| crystal | symmetry | system | functional | remark | result |
|---|---|---|---|---|---|
| PdNiCu2 | R-3m | (10-10) surface, 6.0 Å film | HSE06 | doubtful: it includes the strain energy of another functional's geometry | γ_surf 1.5 J m-2 |
| tetragonal TaNbRu5Co | P4/mmm | neutral Nb-on-Ta antisite, supercell of 32 atoms | r²SCAN+rVV10+SOC | - | average DOS within approximately ±0.4 eV of the Fermi level 1.050 states/eV per atom |
| MnFe2Pt2Ni5 | C2/m | Co substituting for Fe, 1 in 6 | HISS | doubtful: the cells may be in different spin or electronic states, so their differences needn't come from the stated change | average DOS within approximately ±0.4 eV of the Fermi level 0.240 states/eV per atom; spin polarisation in the vicinity of the Fermi level -27.76 %; total magnetization of the cell 45.31 μB; maximum atom-resolved spin moment 4.020 μB |
| MoB | I41/amd | (100) surface, 4.7 Å film | HSE06 | doubtful: it includes the strain energy of another functional's geometry | γ_surf 4.0 J m-2 |
| orthorhombic WAg(110) | Cmme | 10.3 Å slab | r2SCAN | - | work function 4.3 eV |
| tetragonal MgTl2SiTe4(100) | I-42m | 12.5 Å slab | TM | - | E_vac − E_CBM 4.5 eV |
| Ba3SrRu2O9 | P-3m1 | Ir substituting for Ru, 1 in 6 | r2SCAN | doubtful | average DOS within approximately ±0.4 eV of the Fermi level 0.155 states/eV per atom; spin polarisation in the vicinity of the Fermi level 0.50 %; total magnetization of the cell 12.93 μB; maximum atom-resolved spin moment 1.976 μB |
| tetragonal ScFe4As2(001) | P42/mnm | 9.3 Å slab | r2SCAN | - | net magnetic moment μ 1.4 Bohr magnetons per atom |